Simulation summary

* S phase (MgCuAl2): LDA density of states within about 0.4 eV of the Fermi level 0.263 states/eV per atom